Task: estimate the r2SCAN+D3(BJ) result for a sheet of Sn2GeSe6 (C2/m) (2 layers).
Answer: ionization potential 6.11 eV